Computed values

- bare Mo(110) slab, inhibitor layer of (dimethylamino)dimethyl(octyl)silane (bound by SiMe2(nOct)(NMe2) → SiC12H28N* + ½ H2), 1.54 nm² cell, 0.7 molecules per nm²: r2SCAN+rVV10 Φ 3.58 eV
- initially bare TiN(100), after adsorbing 16.8 H per nm², 0.71 nm² cell: r2SCAN+rVV10 (remark: a rebuilt layer, which a real surface needn't reach) Φ 3.46 eV, Δφ vs. the unmodified surface 0.65 eV
- Os grown pseudomorphically on Pt(100), 2 monolayers: r2SCAN+rVV10 (remark: the program warned about an electronic state) Φ 5.34 eV, shortest interfacial bond length to substrate Pt 2.79 Å, net Bader charge per atom of the first layer 0.26 e, absolute Hirshfeld spin moment per atom of the top layer 0.01 μ_B, d-band center (ε_d) of the topmost layer relative to E_F -1.63 eV
- single Pt atom on S-deficient freestanding monolayer 1H-TaS₂, one S atom removed from the top surface, where it lands from above, in a periodic sheet of 47 atoms: rev-vdW-DF2 WF, atom side 5.92 eV
- initially clean Cu(110) after adsorption of 5.6 I atoms per nm², 0.72 nm² cell: RPBE//r2SCAN+rVV10 (remark: r2SCAN+rVV10 missed its lab check on level shifts) Φ 4.21 eV, Δφ vs. the unmodified surface -0.09 eV
- single Mn atom on unsupported 1H-phase TaS₂ monolayer with one Ta atom removed, where it lands, in a periodic sheet of 47 atoms: rev-vdW-DF2 WF, atom side 6.11 eV
- SiH adlayer on the Si-terminated PtSi(011) surface (axes b < a < c), 1.58 nm² cell: rev-vdW-DF2 eΦ at an adsorbate coverage of 12.0 per nm² 4.42 eV, average net Bader charge on each adsorbate at 12.0 nm^-2 0.18 e
- ScAl₃ [Pm-3m, No. 221], freestanding nanowire (growth direction [111], diameter 0.78 nm), 20 atoms per repeat, as Al15Sc5: RPBE on rescaled r2SCAN geometries (remark: this method missed its lab check on elements' work functions; run without spin, though it may be magnetic) work function Φ 3.72 eV